Simulation summary

compound & functional & remark & dissociation energy at 0 K [eV] \\
\hline
gas-phase dissociation PMe2(SiMe3) → PMe2 + SiMe3 & B2GP-PLYP-D3(BJ)//ωB97X-D3(BJ) & not checked against measurements & 3.03 \\
gas-phase dissociation VCl3(OtBu) → VCl3 + OtBu & PBE0-D3(BJ)//ωB97X-D3(BJ) & not checked against measurements & 3.32 \\
the gas-phase dissociation ZrCpBr2 → ZrBr2 + Cp & CCSD(T)//ωB97X-D3(BJ) & not checked against measurements & 4.94 \\
gas-phase dissociation V(vinyl)4 → V(vinyl)3 + C2H3 & PBE0-D3(BJ)//ωB97X-D3(BJ) & not checked against measurements & 2.16 \\